DFT results

luzonite-type InGa3P4
functional: AM05
energy of mixing from GaP and InP in the F-43m structure: 21.53 meV/atom